Computed values

Calculations on tetragonal Ru2ZnB2 (P4/mbm) (same cell size and shape as MgRu2B2) with HSE06 yield a density of states within about 0.2 eV of the Fermi energy of 0.234 states/eV per atom.
With LDA, we obtain for orthorhombic AgLiPd2Zr2 (Amm2) a density of states within about 0.2 eV of the Fermi energy of 0.585 states/eV per atom.
With HSE06, we obtain for hexagonal InSc3 (remark: doubtful: the k-mesh, or the interpolation on it, may be too coarse) a density of states within about 0.2 eV of the Fermi energy of 1.233 states/eV per atom.
With r²SCAN+SOC, we obtain for CrCo3 (Pm-3m) a density of states within about 0.2 eV of the Fermi energy of 1.382 states/eV per atom.
With HSE06, we obtain for hexagonal magnesium silver antimonide (P63mc) a density of states within about 0.2 eV of the Fermi energy of 0.084 states/eV per atom.
Calculations on orthorhombic Mn2Ca3O5 (Immm) with r2SCAN yield a density of states within about 0.2 eV of the Fermi energy of 0.132 states/eV per atom, an electron spin polarization in an energy window around E_F of 3.88 % and a maximum spin magnetic moment on a single atom of 3.091 μB.
With optPBE-vdW, we obtain for orthorhombic ZnNiRuTi (Pmmm) a density of states within about 0.2 eV of the Fermi energy of 0.257 states/eV per atom and an average Fermi velocity of 3.381 10⁵ m/s.
With r2SCAN, we obtain for hexagonal TiZrBSe (P-6m2) (same cell size and shape as ZrTiCSe) a density of states within about 0.2 eV of the Fermi energy of 0.460 states/eV per atom.
With r2SCAN, we obtain for Mo2Sn3Si (Fmm2) a density of states within about 0.2 eV of the Fermi energy of 0.378 states/eV per atom.
With r²SCAN-L, we obtain for orthorhombic TaTi2Ge6 (C222) a density of states within about 0.2 eV of the Fermi energy of 0.346 states/eV per atom.
Calculations on hexagonal SnInSb (P63mc) ([0001] axis strained by +2.4%, remaining dimensions unchanged) with HSE06 yield a density of states within about 0.2 eV of the Fermi energy of 0.352 states/eV per atom, an E(ε) − E(0) of 2.741 meV atom⁻¹ and a uniaxial stress (tension positive) of 1.003 GPa.
With r²SCAN+D3(BJ), we obtain for LaZnAs (P63/mmc) a density of states within about 0.2 eV of the Fermi energy of 0.291 states/eV per atom.